* NaLi2P [#225]: PET-OMat-S (machine-learned potential) formation energy -0.56 eV per atom
* GaAl2P2As [#156], ε_[11-20] = +2%, uniaxial: HSE06 computed smallest direct gap 2.342 eV
* TiCu2Pt2 [#139]: rev-vdW-DF2 computed band gap 0.00 eV
* Sc4PdNi2Cu [#166], ε_biax = +1% in the (10-10) plane, all other strains zero: r2SCAN mean distance to the nearest neighbour 2.774 Å, shortest distance from Cu to its first shell of neighbours 2.773 Å, longest distance from Cu to its first shell of neighbours 2.790 Å
* RuPb2 [#140], pressure: 3 GPa: r2SCAN lattice constant a 6.584 Å, lattice constant c 5.873 Å, density 13.45 g/cm³, mean distance to the nearest neighbour 2.862 Å, shortest distance from Ru to its first shell of neighbours 2.862 Å, longest distance from Ru to its first shell of neighbours 2.936 Å
* PtNiSi [#156]: HSE06 bulk modulus 184 GPa
* CuGeF6 [#2], -1.5% equibiaxial strain in (001): HSE06 lowest optical phonon at the zone centre (negative if imaginary) 97.98 cm⁻¹
* Ag2InGaBr4I4 [P1]: r2SCAN mean distance from In to its 4 nearest neighbours 2.640 Å
* Ca4HfGe3O12 [#2]: PBEsol formation energy -2.63 eV per atom
* YScAlN3 [P3m1], +0.8% uniaxial strain along [1-100]: PET-OMAD-S (machine-learned potential) energy relative to the unstrained cell 0.586 meV/atom, uniaxial stress, positive in tension 2.103 GPa
* Ga5N2As2Sb [R3m]: PET-OMAD-S (machine-learned potential) lowest optical phonon at the zone centre (negative if imaginary) 35.84 cm⁻¹
* Li2AgAs [#194]: HSEsol lowest optical phonon at the zone centre (negative if imaginary) 20.76 cm⁻¹
* CsRb3H4Po4 [Imm2]: HISS volume 35.6 Å³ per atom
* Sb4S2TeSe3 [Pm]: r²SCAN+D3(BJ) hole mass (harmonic mean over directions) 0.174 m_e, highest zone-centre vibration of the computed cell 236.2 cm⁻¹, energy of mixing from Sb2STe2 and Sb2SSe2 in the R-3m structure 1.036 meV/atom
* Ca3AsIBr2 [P4/mmm]: optB88-vdW formation energy -1.97 eV per atom
* dititanium carbide [#164]: optB88-vdW density of states within about 0.4 eV of the Fermi level 0.905 states/eV per atom